Calculated properties

Task: estimate the PBE result for 4H-silver ([0001], [11-20] shear strain component = +4.5%).
Answer: average band velocity magnitude at EF 13.07 10⁵ m/s, E_strained − E_unstrained 2.083 meV per atom and τ 0.882 GPa

Q: What does PBE give for SiGe (space group P63/mmc)?
A: The average band velocity magnitude at EF is 11.71 10⁵ m/s and the energy relative to the Pmm2 phase is 318.4 meV per atom.